| compound | space group | system | functional | remark | result |
|---|---|---|---|---|---|
| tetragonal copper dialuminide (CuAl₂) | I4/mcm | suspended 1.48 nm diameter [100]-oriented nanowire, 72-atom Al₄₈Cu₂₄ repeat unit | DFT (r2SCAN) | this method missed its lab check on elements' work functions; partly reconstructed from the ideal cut | work function 4.29 eV |
| H/RuAl(100) adlayer system with atomic H on the Al termination | - | cell cross-section 1.07 nm^2 | rev-vdW-DF2 | lies above a mixture of thinner and denser layers in rev-vdW-DF2 | work function (14.9 per nm²) 5.46 eV; mean Bader charge per adsorbate (14.9 per nm²) -0.54 e |
| epitaxial Zn lattice-matched in-plane to TiN(111), with a full layer of O at the positions of the next N atoms | - | 3-monolayer film | r²SCAN+rVV10 | an idealized termination | work function 4.53 eV; shortest distance from the first layer to substrate O 1.99 Å; Bader charge per atom of the first layer 0.32 e; magnitude of the top layer's Hirshfeld spin moment per atom 0.00 μB |
| pseudomorphic Ru film on Mo(110) | - | 3-monolayer film | r²SCAN+rVV10 | - | work function 4.83 eV; shortest distance from the first layer to substrate Mo 2.64 Å; Bader charge per atom of the first layer -0.26 e; magnitude of the top layer's Hirshfeld spin moment per atom 0.76 μB; top layer's d-band centre relative to the Fermi level -1.46 eV |
| an adlayer of CH3 on Si-terminated tetragonal MoSi2(112) | - | 1.24 nm² cell | rev-vdW-DF2 | the surface itself rearranges; may be far too high, as forms that rebuild the surface were set aside | work function (11.3 per nm²) 3.84 eV; mean Bader charge per adsorbate (11.3 per nm²) -0.67 e; work function (12.1 per nm²) 3.66 eV; mean Bader charge per adsorbate (12.1 per nm²) -0.67 e |
| H/NiAl(100) adlayer system with atomic H on the Al termination | - | cell cross-section 1.0 nm^2 | rev-vdW-DF2 | - | work function (8.0 per nm²) 5.15 eV; mean Bader charge per adsorbate (8.0 per nm²) -0.73 e; work function (10.0 per nm²) 5.60 eV; mean Bader charge per adsorbate (10.0 per nm²) -0.70 e; work function (12.1 per nm²) 5.92 eV; mean Bader charge per adsorbate (12.1 per nm²) -0.66 e |
| single Mo adatom on freestanding graphene with a four-atom hole (one C and its three neighbours) passivated by one H per rim atom (6 rim atoms) | - | adsorption minimum, periodically repeated 74-atom sheet | r²SCAN+rVV10 | - | work function (on the atom's side) 4.03 eV |
| layer of C adatoms on the N-terminated ε-TaN(101̄1) surface | - | cell cross-section 1.12 nm^2 | rev-vdW-DF2 | the surface itself rearranges | work function (8.9 per nm²) 5.44 eV; mean Bader charge per adsorbate (8.9 per nm²) -0.52 e; work function (9.8 per nm²) 5.36 eV; mean Bader charge per adsorbate (9.8 per nm²) -0.45 e; work function (10.7 per nm²) 5.63 eV; mean Bader charge per adsorbate (10.7 per nm²) -0.48 e |
| Cl adlayer on the mixed Al/Rh-terminated RhAl(110) surface | - | cell cross-section 1.01 nm^2 | rev-vdW-DF2 | - | work function (1.0 per nm²) 5.06 eV; mean Bader charge per adsorbate (1.0 per nm²) -0.65 e; work function (3.0 per nm²) 5.12 eV; mean Bader charge per adsorbate (3.0 per nm²) -0.65 e; work function (4.0 per nm²) 5.12 eV; mean Bader charge per adsorbate (4.0 per nm²) -0.64 e |
| adlayer of Cp on Si-terminated tetragonal WSi2(112) | - | cell cross-section 1.66 nm^2 | rev-vdW-DF2 | - | work function (2.4 per nm²) 4.42 eV; mean Bader charge per adsorbate (2.4 per nm²) -1.12 e; work function (3.0 per nm²) 4.44 eV; mean Bader charge per adsorbate (3.0 per nm²) -0.81 e; work function (3.6 per nm²) 4.46 eV; mean Bader charge per adsorbate (3.6 per nm²) -0.61 e |
| pseudomorphic Al on Mg(0001) | - | 1 monolayer | r²SCAN+rVV10 | - | work function 4.30 eV; shortest distance from the first layer to substrate Mg 2.98 Å; magnitude of the top layer's Hirshfeld spin moment per atom 0.00 μB |
| Co | Fm-3m | free-standing 0.2 nm thick (111) film, 1 atomic layer | DFT (PBEsol) | this method missed its lab check on elements' work functions | work function 5.15 eV |
| initially bare Mo(110), after adsorbing 14.3 S per nm² | - | 0.84 nm² cell | r²SCAN+rVV10 | a rebuilt layer, which a real surface needn't reach; this method missed its lab check on level shifts | work function 5.49 eV; change in work function from the unmodified surface 0.83 eV |
| an adlayer of SiF on Si-terminated Mo5Si3(110) | - | 1.01 nm² cell | rev-vdW-DF2 | - | work function (1.0 per nm²) 5.01 eV; mean Bader charge per adsorbate (1.0 per nm²) -0.06 e; work function (4.0 per nm²) 5.58 eV; mean Bader charge per adsorbate (4.0 per nm²) -0.04 e; work function (8.0 per nm²) 6.25 eV; mean Bader charge per adsorbate (8.0 per nm²) -0.03 e |
| pseudomorphic Cu film on Au(100) | - | 2-monolayer film | r²SCAN+rVV10 | - | work function 4.50 eV; shortest distance from the first layer to substrate Au 2.67 Å; Bader charge per atom of the first layer 0.16 e; magnitude of the top layer's Hirshfeld spin moment per atom 0.00 μB; top layer's d-band centre relative to the Fermi level -2.21 eV |
| pseudomorphic Ti on Ir(110) | - | 1 monolayer | r²SCAN+rVV10 | - | work function 3.53 eV; shortest distance from the first layer to substrate Ir 2.59 Å; Bader charge per atom of the first layer 1.15 e; magnitude of the top layer's Hirshfeld spin moment per atom 0.83 μB; top layer's d-band centre relative to the Fermi level 0.99 eV |
| Ru | P63/mmc | free-standing 1.49 nm thick (0001) film, 7 atomic layers | RPBE on rescaled r²SCAN geometries | this method missed its lab check on elements' work functions | work function 4.81 eV |
| adsorbed CO layer on Mo–N-terminated β-phase Mo₂N(001) | - | cell cross-section 1.08 nm^2 | rev-vdW-DF2 | the surface itself rearranges; at best metastable in rev-vdW-DF2 | work function (14.8 per nm²) 5.98 eV; mean Bader charge per adsorbate (14.8 per nm²) -0.48 e |
| single Na atom on unsupported pristine single-layer graphene at 6% equibiaxial tensile strain | - | adsorption minimum, periodically repeated 72-atom sheet | r²SCAN+rVV10 | - | work function (on the atom's side) 3.19 eV |
| an adlayer of CH3 on Si-terminated IrSi(011) (axes b < a < c) | - | 1.57 nm² cell | rev-vdW-DF2 | the surface itself rearranges; a forced packing, past saturation | work function (12.7 per nm²) 3.98 eV; mean Bader charge per adsorbate (12.7 per nm²) -0.46 e |
| pseudomorphic Re film on Mo(100) | - | 2-monolayer film | r²SCAN+rVV10 | the slab's magnetism may be an artefact | work function 4.46 eV; shortest distance from the first layer to substrate Mo 2.79 Å; Bader charge per atom of the first layer -0.11 e; magnitude of the top layer's Hirshfeld spin moment per atom 0.00 μB; top layer's d-band centre relative to the Fermi level -0.96 eV |
| cubic elemental rhodium (Rh) | Fm3̄m | self-supporting film (orientation (111), thickness 0.66 nm), 3 atomic layers thick, top surface covered by an ordered hydrogen overlayer at 8 atoms nm⁻² | RPBE on rescaled r²SCAN geometries | this method missed its lab check on elements' work functions | work function (mean of the top and bottom faces) 4.93 eV |
| orthorhombic dinickel silicide (Ni₂Si) | Pnma | suspended 0.48 nm diameter [001]-oriented nanowire, 12-atom Ni₈Si₄ repeat unit | PBEsol on rescaled r²SCAN geometries | this method missed its lab check on elements' work functions | work function 4.77 eV |
| pseudomorphic Ti/θ-TaN(0001) with a clean, Ta-terminated substrate | - | 1-ML overlayer | r²SCAN+rVV10 | the slab's magnetism may be an artefact | work function 4.04 eV; shortest distance from the first layer to substrate Ta 2.77 Å; Bader charge per atom of the first layer 0.39 e; magnitude of the top layer's Hirshfeld spin moment per atom 1.64 μB; top layer's d-band centre relative to the Fermi level 1.34 eV |
| one Zr atom on free-standing graphene with a trivacancy | - | adsorption minimum, periodically repeated 69-atom sheet | r²SCAN+rVV10 | - | work function (on the atom's side) 4.20 eV |
| initially bare Al(100), after adsorbing 0.8 Cl per nm² | - | 1.27 nm² cell | RPBE//r²SCAN+rVV10 | r2SCAN+rVV10 missed its lab check on level shifts | work function 4.29 eV; change in work function from the unmodified surface 0.05 eV |
| CoSi2 | Fm-3m | free-standing 1.84 nm thick (111) film, 18 atomic layers, both faces Si-terminated and cut 0.77 Å above the next Co layer, with 8.2 H atoms/nm² adsorbed in an ordered layer on the top face | PBEsol on rescaled r²SCAN geometries | this method missed its lab check on elements' work functions | work function (mean of the top and bottom faces) 4.71 eV |
| iridium film strained to the in-plane lattice constant of bare TaC(100) | - | 1-ML overlayer | r²SCAN+rVV10 | - | work function 4.49 eV; shortest distance from the first layer to substrate C 1.93 Å; Bader charge per atom of the first layer -0.43 e; magnitude of the top layer's Hirshfeld spin moment per atom 0.00 μB; top layer's d-band centre relative to the Fermi level -2.00 eV |
| pseudomorphic Al film on V(100) | - | 1-ML overlayer | r²SCAN+rVV10 | the slab's magnetism may be an artefact | work function 3.45 eV; shortest distance from the first layer to substrate V 2.59 Å; Bader charge per atom of the first layer -0.14 e; magnitude of the top layer's Hirshfeld spin moment per atom 0.00 μB |
| adlayer of CoCp on Co/Si-terminated CoSi(100) | - | cell cross-section 1.17 nm^2 | rev-vdW-DF2 | - | work function (0.9 per nm²) 4.33 eV; mean Bader charge per adsorbate (0.9 per nm²) -0.20 e; work function (1.7 per nm²) 4.11 eV; mean Bader charge per adsorbate (1.7 per nm²) -0.25 e; work function (2.6 per nm²) 4.04 eV; mean Bader charge per adsorbate (2.6 per nm²) -0.28 e |
| pseudomorphic Os film on Rh(110) | - | 1-ML overlayer | r²SCAN+rVV10 | the slab's magnetism may be an artefact | work function 4.82 eV; shortest distance from the first layer to substrate Rh 2.55 Å; Bader charge per atom of the first layer 0.06 e; magnitude of the top layer's Hirshfeld spin moment per atom 0.40 μB; top layer's d-band centre relative to the Fermi level -1.74 eV |
| H adsorbed on clean Pt(111), coverage 3.7 nm⁻² | - | 0.80 nm^2 surface supercell | r²SCAN+rVV10 | r2SCAN+rVV10's magnetism here may be an artefact; this method missed its lab check on level shifts | work function 5.65 eV; change in work function from the unmodified surface -0.14 eV |